## fluorinated anatase TiO2(101), with 5.2 terminal F and 5.2 bridging F per nm², surface Ti atom (bonded to F and 4 O, and to O of the adsorbate; 1.8 Å below the adsorbate-free surface's top heavy atom) beside reacted MoO2Cl2 (turned into Cl2FMoO2 (with F from the slab, on F and Ti)), coverage 0.86 per nm²
r2SCAN+rVV10 results
remark: other products may be lower
bond length Ti-F: 1.85 Å
shortest bond length Ti-O: 1.92 Å
longest bond length Ti-O: 1.99 Å
bond length Ti-O (to the adsorbate): 2.00 Å